Computed values

Crystal; Case; Theory; Remark; Result
Pca2_1 ZrO2 (110) slab in vacuum (8 cation layers); polar axis c, with 2 H2O taken up on each face per 37 Å² cell; LDA on r2SCAN+rVV10 geometries; not checked against measurements; "formation energy relative to monoclinic P21/c bulk and gas-phase H2O at 0 K 35.4 meV per cation; bulk energy of the parent phase with respect to monoclinic P21/c bulk 40.1 meV per cation"
free-standing (101) slab of tetragonal (P42/nmc) HfO2 with 6 cation layers; indexed on a 3.6 × 3.6 × 5.2 Å cell, with 2 H2O taken up on each face per 45 Å² cell; one-shot HSE06 on r2SCAN+rVV10 orbitals and geometries; not checked against measurements; "formation energy relative to monoclinic P21/c bulk and gas-phase H2O at 0 K 206.6 meV per cation; bulk energy of the parent phase with respect to monoclinic P21/c bulk 155.5 meV per cation"
unsupported 3-cation-layer Hf0.5Zr0.5O2 (111) slab cleaved from the monoclinic P21/c phase; Hf and Zr in alternate planes, with 4 H2O taken up on each face per 49 Å² cell; HSE06 on r2SCAN+rVV10 geometries; not checked against measurements; formation energy relative to monoclinic P21/c bulk and gas-phase H2O at 0 K -41.4 meV per cation